MgReF₆ in R3̄, no. 148 | r2SCAN | Curie temperature TC: 1.7 K | MFA critical temperature Tc: 2.1 K | asymptotic Curie temperature: 2.1 K | bandwidth of spin-wave excitations: 0.50 meV | magnon stiffness: 1.7 meV Å² | exchange stiffness constant: 0.02 pJ/m
SrMg2Zn9 in R-3m | r2SCAN | hyperbolic window width: 0.00 eV | average interband ε₂ between 800 and 2500 nm: 60